Computed values

Formula, Space group, Case, Functional, Remark, Result
amorphous SiO2 surface with an OH density of 4.1 nm⁻², -, "bis(2,4-dimethylpentadienyl)ruthenium adsorbed on a full inhibitor layer of bis(dimethylamino)dimethylsilane (bound by SiMe2(NMe2)2 + H* → SiC4H12N* + C2H7N; 2.1 per nm²), less one molecule per cell,, 1.45 nm² supercell", rev-vdW-DF2//r2SCAN+rVV10, not checked against measurements; one patch of a glass that a learned potential made; the reference layer relaxed to a lower form; the slab has a lower form, ΔE_ads for the molecularly adsorbed state (negative = stable) -0.71 eV
c-In2O3, -, "O_i, charge +2, atom: In with 5 O at 2.06 to 2.20 Å, 4.3 Å from the defect", r²SCAN, -, ground-state Bader charge of In 1.89 e; change in In Bader charge relative to the perfect crystal -0.04 e
unsupported (100) nanosheet comprising 5 cationic layers of orthorhombic Pca21-ZrO2, -, "polar axis along c, clean surfaces", r2SCAN+rVV10, not checked against measurements; it may have no barrier to the lower form; only metastable, surface energy σ (mean of both faces) 1.75 J m-2; energy with respect to the bulk monoclinic (P21/c) phase 596.7 meV per cation; energy relative to the most stable structure found for this film 8 meV per cation; vacuum-level difference ΔE_vac between the two sides (absolute value) 0.01 eV
HfGa2, I41/amd, r2SCAN structure, PBEsol + Boltzmann transport with a constant mean free path, the same calculation in r2SCAN missed its lab check; a component's sign depends on the scattering that is assumed, "ordinary Hall effect (OHE) coefficient in a weak a-axis magnetic field at 295 K (negative for electrons) 0.063 ×10⁻¹⁰ m³/C; RH (ordinary, B → 0, B ∥ c, T = 295 K, negative if electron-like) 2.24 ×10⁻¹⁰ m³/C; ordinary Hall coefficient R0 in the weak-field limit at 295 K, averaged over directions (negative for electron-like carriers) 0.790 ×10⁻¹⁰ m³/C"
monoclinic HfO2, -, "O_i, lowest-energy configuration for each charge state", HSE, not checked against measurements, "shift of the defect formation energy on -1.5% hydrostatic volume change, q = -2, Fermi level pinned at the valence band maximum 71 meV; shift of the defect formation energy on +1.5% hydrostatic volume change, q = -2, Fermi level pinned at the valence band maximum -30 meV; change in defect formation energy at -2% biaxial strain in the (001) plane for charge state -2, with the Fermi level at the VBM 86 meV; change in defect formation energy at +2% biaxial strain in the (001) plane for charge state -2, with the Fermi level at the VBM 24 meV; change in defect formation energy at -1% strain under uniaxial stress along [100], charge state -2, Fermi level at the VBM 9 meV; change in defect formation energy at +1% strain under uniaxial stress along [100], charge state -2, Fermi level at the VBM 3 meV"
"free-standing TiO2(001) (α-PbO2-type parent phase, Pbcn, No. 60, thickness of 4 cation layers)", -, "clean slab, indexed to a 4.5 × 5.5 × 4.9 Å bulk cell", r2SCAN+rVV10, not checked against measurements; the k-mesh can miss a band edge, Eea relative to the bulk conduction-band edge (mean of both sides) 4.42 eV
"bare CoSi2(111), ending in a Si-Co-Si trilayer", -, "surface Co atom (bonded to 7 Si, and to Ta of the adsorbate; 0.3 Å below the adsorbate-free surface's top heavy atom) beside intact adsorbed TaCl5, coverage 0.91 per nm²", r2SCAN ΔSCF on r2SCAN+rVV10 geometries, "its lab check passed, but had no case like this; at best metastable, as a reacted form is lower", "Co 2p3/2 CLS relative to the substrate component 0.22 eV; Co 2p3/2 XPS shift due to initial-state effects, measured from the substrate's own peak 0.36 eV; final-state term of ΔEB(Co 2p3/2) relative to the substrate peak -0.14 eV"
the aqueous cleavage of the Ge-O bond of GeH(GeH3)2-OH (a cluster model of germanium) by H3PO4, -, "3 further explicit waters, etchant at 1 mol/L, associative path", r2SCAN-D4/SMD//B3LYP-D4, "this method missed its lab check; no saddle was found, so a constrained structure stands in for it", Gibbs free energy of the first transition state (Ge-O bond formation) relative to the separated reactants at 25 °C 49.4 kJ mol⁻¹; Gibbs free energy change ΔG on going from the separated reactants to the second TS (Ge–O scission) at 25 °C 20.0 kJ mol⁻¹
gaseous AsH(NHMe)2, -, name: bis(methylamino)arsine, ωB97M-V without VV10//ωB97X-D3(BJ), -, dipole moment μ 1.80 D
"In-Ga-Zn oxide (amorphous, 1:1:4 metal atomic ratio)", -, "O atom (bonded to 1 In and 3 Zn; 3.97 Å from the defect) at an O vacancy holding one H (charge -1; as H on metal; the missing O was bonded to 1 In, 1 Ga and 2 Zn; nearest metals Zn at 1.6 Å, In at 1.6 Å, Zn at 2.1 Å, Zn at 2.4 Å and Ga at 2.9 Å)", LAK on r2SCAN geometries, "such values missed their lab check; a learned potential made the glass; it may ionize in a larger cell; metals trap two of the electrons, and in HSE06 such forms are almost never as stable as charge +1", ¹⁷O quadrupolar coupling constant C_Q 1.77 MHz
"H2O impurity (one molecule, intact or as two OH) in amorphous 2:3:1 In-Ga-Zn oxide", -, "at a site beside a void where it rests at charge 0 as two hydroxyls, with O bonded to Ga at 2.08 Å, In at 2.20 Å, In at 2.36 Å, and O bonded to In at 2.11 Å, In at 2.22 Å", r²SCAN, "a learned potential made the glass; not checked against measurements, and a related check on crystals missed; one site in one model", ΔE(molecule → 2 OH) -0.54 eV
silicon–fluorine bond cleavage in SiF3-F by H3PO4 under aqueous conditions, -, "explicit solvation by 3 further H2O, 1 mol dm⁻³ etchant, associative mechanism as an alternative to the lowest route found", ωB97M-V/SMD//B3LYP-D4, this method missed its lab check, Gibbs free energy barrier at 25 °C (largest rise from the reactants or any preceding minimum) 66.0 kJ mol⁻¹